r2SCAN with semicore states gives an O atom (bonded to 1 In, 1 Ga and 2 Zn at 1.85 to 2.16 Å) in amorphous InGaZnO4 with a low mass density of 5.24 g cm⁻³ (quenched structure 2, no defects) (remark: such values missed their lab check; a learned potential made the glass; the sign means little, as η is near 1) a ¹⁷O quadrupolar coupling constant C_Q of 2.66 MHz.